Formula	System	Theory	r_Al–C (bond formed during the reaction) [Å]	Mayer bond order for the aluminum–carbon bond established in the course of the reaction
reactant complex of the gas-phase ligand exchange Ir(EtCp)(cod) + AlCl3 → Ir(cod)Cl + Al(EtCp)Cl2	singlet; cod: 1,5-cyclooctadiene	ωB97X-D3(BJ)	4.61	0.00